Calculated properties

At the rev-vdW-DF2 level, a sheet of AsP5 (Cm) (1 layer) shows an E$_f$ of 0.15 eV atom⁻¹.

At the AM05 level, the neutral $\mathrm{V_{Ti}}$ defect (8-fold site) in Ti$_7$Nb$_3$Ga$_3$Sb$_3$ (#189) (relative to the pure elements, supercell of 32 atoms) (remark: doubtful: it includes the strain energy of another functional's geometry) shows a formation energy E$_f$ of 1.93 eV.